{"formula": "B20 CoSi", "sg": "P213", "xc": "optB88-vdW//rev-vdW-DF2", "heat of formation [eV/atom]": -0.48, "experiment": "formation enthalpy -100.4 kJ/mol (298 K)"}
{"formula": "Al in place of Hf in the TiN(111)/Hf0.5Zr0.5O2 (orthorhombic)/TiN(111) heterostructure with a surplus of 5.6 O per nm²", "case": "in orthorhombic Hf0.5Zr0.5O2, 7.8 Å from the outermost electrode plane at interface 1, site coordinated by 7 O, areal density 6.3×10¹³ cm⁻²", "xc": "r²SCAN", "remark": "one site in one model", "number of electrons the electrode gains from the defect, from Bader analysis": -0.36, "q_B(Al), the net Bader charge [e]": 2.60, "nearest-neighbor distance of the Al atom, to O [Å]": 1.88}
{"formula": "amorphous SiO2 with 4.1 OH per nm²", "case": "reaction [C4H9O3P]H* + Hf(MeCp)2Me(OMe) → [C4H9O3P]Hf(MeCp)2(OMe)* + CH4 (Hf(MeCp)2Me(OMe) = methoxo(methyl)bis(methylcyclopentadienyl)hafnium) at a full inhibitor layer of butylphosphonic acid (bound by BuPO3H2 + OH* → PC4H10O3* + H2O; 3.4 per nm²), less one molecule per cell,, 1.45 nm² cell, gas at 10 Pa", "xc": "transition-state theory on optB88-vdW//r²SCAN+rVV10", "remark": "not checked against measurements; one patch of a glass that a learned potential made; the slab has a lower form; with estimated vibrations", "E_a,des of the gaseous product at 250 °C (Arrhenius) [eV]": 0.24, "log10(k_des/s⁻¹) of the gaseous product at 250 °C": 12.3}
{"formula": "Al6 cluster adsorbed on clean alpha-Al2O3(0001)", "case": "most stable three-dimensional or standing geometry", "xc": "r²SCAN+rVV10", "r_min(Al-Al) within the cluster [Å]": 2.48, "shortest bond length to surface O [Å]": 1.89, "Hirshfeld-partitioned net spin moment on the supported cluster [μB]": 0.0, "E_adh (vs. isolated cluster at its as-adsorbed geometry, positive if bound) [eV]": 9.02}